First-principles data

zirconium digermanide (010) (Cmcm)/barium carbonate (101) (Pnma) stack / r²SCAN+rVV10 with HSE06 band edges (remark: this method failed a lab check: a barrier's change between two metals on one substrate) / φBn 1.34 eV / φBp 4.92 eV
InGaAs₂(110) contacted by rhodium monotelluride / r²SCAN with HSE06 band edges (remark: this method failed its lab check) / φBn 0.02 eV / φBp 0.49 eV
tin dioxide (101)–iridium(001) interface / r²SCAN+rVV10 with HSE06 band edges / φBn 0.41 eV
layered boron nitride-structured boron nitride (0001)–indium(101) interface / r²SCAN+rVV10 with HSE06 band edges / φBn 2.64 eV
ZrC on β-Ga2O3(010) / r²SCAN with HSE06 band edges (remark: this method failed its lab check) / φBn 0.23 eV / φBp 3.96 eV
monolayer phosphorene/niobium(110) / r²SCAN+rVV10 with HSE06 band edges (remark: the sheet didn't stay whole; this method failed a lab check: a barrier's change between two contacts, against spectra) / φBn 0.336 eV / φBp 1.181 eV
Al₀.₇Lu₀.₃O₀.₉₁N₀.₃₉/gallium nitride interface / r²SCAN with hybrid band edges (remark: a learned potential made the glass; this method failed a lab check: barrier for electrons) / electron injection barrier 1.542 eV
P6222 TaGe2(0001) on R-3m Ca2PI(0001) / r²SCAN+rVV10 with HSE06 band edges (remark: this method failed a lab check: a barrier's change between two metals on one substrate) / φBn 0.53 eV / φBp 1.80 eV
nickel monoaluminide (110) (Pm3̄m)/gallium antimonide (110) (F4̄3m) stack / r²SCAN+rVV10 with HSE06 band edges (remark: this method failed a lab check: a barrier's change between two metals on one substrate) / φBn 0.36 eV / φBp 0.26 eV
Fe₃Al₂Si₄(001) (Cmcm)/hafnium disulfide (0001) (P3̄m1) stack / r²SCAN+rVV10 with HSE06 band edges (remark: this method failed a lab check: a barrier's change between two metals on one substrate) / φBn 0.23 eV / φBp 1.61 eV
MoNi4 on CdTe(001) / r²SCAN with HSE06 band edges (remark: this method failed its lab check) / φBn 0.42 eV / φBp 0.82 eV
erbium arsenide (100) (Fm3̄m)/calcium cyanamide (011̄2) (R3̄m) stack / r²SCAN+rVV10 with HSE06 band edges (remark: this method failed a lab check: a barrier's change between two metals on one substrate; 4f levels left out) / φBn 2.15 eV / φBp 2.70 eV
strontium titanate/4H-SiC interface / r²SCAN with hybrid band edges (remark: a learned potential made the glass; this method failed a lab check: barrier for electrons) / electron injection barrier 0.018 eV
TmMg(100) (Pm3̄m)/potassium hydride (100) (Fm3̄m) stack / r²SCAN+rVV10 with HSE06 band edges (remark: this method failed a lab check: a barrier's change between two metals on one substrate; 4f levels left out) / φBn 0.60 eV / φBp 3.90 eV
Pm-3m ZrRu(110) on P-3m1 ZrSe2(0001) / r²SCAN+rVV10 with HSE06 band edges (remark: this method failed a lab check: a barrier's change between two metals on one substrate) / φBn 0.14 eV / φBp 0.70 eV
monolayer zirconium triselenide/silver(111) / r²SCAN+rVV10 with HSE06 band edges (remark: the sheet didn't stay whole; this method failed a lab check: a barrier's change between two contacts, against spectra) / φBn 0.32 eV / φBp 0.904 eV